{"compound": "GaN", "system": "manganese-calcium pair (MnGa–CaGa), charge 0, spin 3/2, about Cs symmetry, nucleus: Mn with 4 N at 1.77 to 1.93 Å, part of the defect and with the most spin", "method": "HSE06 hybrid DFT", "remark": "not checked against measurements", "⁵⁵Mn quadrupole coupling constant CQ [MHz]": 73.5, "quadrupole asymmetry parameter": 0.88}